First-principles data

formula & symmetry & case & method & remark & result & experiment \\
\hline
indium gallium phosphide In$_{6}$GaP$_{7}$ & R3 & - & r²SCAN+rVV10 & - & energy of formation -0.37 eV/atom & - \\
Cd6Au & R-3 & on the lattice of Cd6Cu & DFT (PBEsol) & - & mean distance to the nearest neighbour 2.875 Å; mean distance from the Au site to its 12 nearest neighbours 2.999 Å & - \\
Ba3SrPb2O8 & Amm2 & on the lattice of Ba3SrSn2O8 & hybrid DFT (HSE06) & - & mean distance to the nearest neighbour 2.207 Å; mean distance from the Pb site to its 6 nearest neighbours 2.096 Å & - \\
chalcopyrite AGS & I$\bar{4}$2d & under biaxial strain of -1.6% in the (100) plane & SG4 & - & computed smallest direct gap 1.062 eV & unstrained AgGaS2 (chalcopyrite, I-42d): band gap 2.68 eV \\
Mg$_{3}$Pt$_{2}$Ga$_{4}$ intermetallic & C2/m & - & PET-OMat-S (machine-learned potential) & - & lowest optical phonon at the zone centre (negative if imaginary) 62.29 cm⁻¹ & - \\
Cr$_{2}$Ni$_{2}$AgAu$_{3}$ intermetallic & Fmmm & using the Cr$_{2}$Pd$_{2}$AgAu$_{3}$ cell parameters & hybrid DFT (HSE06) & doubtful & shear modulus (Hill average) 33.35 GPa; Young's modulus (Hill average) 89.79 GPa; Poisson's ratio (Hill average) 0.346; longitudinal speed of sound in a polycrystal 3.492 km/s; transverse speed of sound in a polycrystal 1.693 km/s; elastic Debye temperature 222.9 K & - \\
HP1-SiS2 & P21/c & +2.4% shear strain between [010] and [100] & HSE06+D3 & - & computed band gap 4.31 eV & - \\
calcium chromium sulfide CaCr$_{2}$S$_{4}$ & P2/m & ↑↑↓ spin order & WC & - & largest spin moment on one atom 2.748 μB; energy relative to the parallel start -1.775 meV per Cr atom & - \\